[LAK on r2SCAN+rVV10 geometries] 2H-stacked MoS2 (P63/mmc) in which iron substitutes for 4.17% of the molybdenum atoms (impurity density 7.7×10²⁰ cm⁻³), no SOC, bulk layered, periodic neutral dopants at the undoped r2SCAN+rVV10 lattice constants, mm2 site (remark: not checked against measurements; another form is close in energy, and other methods may prefer it): E_K − Ec in the undoped host = 0.040 eV, change on doping of the K conduction-band valley energy relative to EC = -0.034 eV